When Sn substituting for Al (next to 3 As and 1 Sb) in Al2AsSb (space group R3m) (1 in 16) is calculated with DFT-PBE, the computed E_gap (HOMO-LUMO) is 0.000 eV.